When Ca₂HfP₈TiY₄ (C2/m) is calculated with PET-OMAD-S (machine-learned potential), the V/N is 20.6 Å³/atom.
We ran r²SCAN+D3(BJ)-ATM on the (100) surface of BaMgBiF (P4/nmm) (7.0 Å film) and found that its CBM depth below vacuum is 2.56 eV.
We ran GGA-PBEsol on CuRu₂Ti₃ (P4/mmm) and found that its elastic stiffness coefficient c33 is 258.8 GPa, its elastic stiffness coefficient c44 is 85.08 GPa, its νH is 0.311, its longitudinal wave speed cL in a polycrystal is 6.199 km/s, its shear sound speed (polycrystalline) is 3.244 km/s and its θD^el is 447.4 K.
We ran PBEsol+DMFT on Ge₂HfTa₂V (I4mm) and found that its calculated band gap is 0.00 eV.
When a 2D form of Sb₅ScSe₃Te₆ (Cm) (2 ML) is calculated with HSE06+D3 (remark: doubtful), the CBM depth below vacuum is 4.51 eV.
When Li substituting for Ag in Au3Ag (Cmmm) (1 in 8) is calculated with HSE, the density of electronic states g(E) within roughly 0.4 eV on either side of the Fermi level is 0.229 states/eV per atom.
When a (0001) film of Cu3Si (about 8 Å thick, with Au for the outermost Cu) is calculated with r²SCAN-L, the calculated band gap is 0.00 eV.
When CoO₃Te (Pnma) is calculated with HSE (remark: not the ground state), the calculated band gap is 3.72 eV.
When the (010) face of Ni₃O₆Tl (C2/m) (slab thickness = 8.4 Å) is calculated with r²SCAN+rVV10 (remark: doubtful: it includes the strain energy of another functional's geometry), the surface energy is 1.17 J m-2.
When Ru₃Ti₂Y (P4/mmm) is calculated with BLYP, the density of electronic states g(E) within roughly 0.2 eV on either side of the Fermi level is 0.385 states/eV per atom.
When a neutral H interstitial in BaO8Cl2 (Fddd) (44-atom cell) is calculated with HSE, the calculated largest energy gap near the Fermi level is 4.223 eV, the calculated highest occupied to lowest unoccupied eigenvalue gap is 2.762 eV, the net spin magnetisation per cell is 1 μ_B and the highest spin moment of any atom is 0.259 μ_B.
We ran HSE on a neutral tin vacancy (V_Sn) (site 1 of 3) in AgLa₂Pt₃Sn₄ (P4̄m2) (30-atom host supercell) and found that its density of electronic states g(E) within roughly 0.4 eV on either side of the Fermi level is 0.400 states/eV per atom.
We ran r²SCAN+SOC on CuPt₂Sc₄Zn (C2/m) and found that its density of electronic states g(E) within roughly 0.4 eV on either side of the Fermi level is 0.556 states/eV per atom.
When barium at the strontium position (Ba_Sr) in PdSn₃Sr (I4mm) (1 out of 5) is calculated with r²SCAN, the substitutional energy is -0.39 eV.
When Cd substituting for In in YScInAl (P4mm) (1 in 8) is calculated with r²SCAN, the unit-cell edge length a is 3.559 Å, the cell length c is 7.194 Å, the mean distance between the dopant and its 14 nearest neighbours is 3.309 Å and the relative change in volume per atom is -0.162 %.
When the (101) face of Fe₄Mo (I4/mmm) (slab thickness = 8.4 Å) is calculated with EAM (force field), the surface energy is 1.90 J m-2.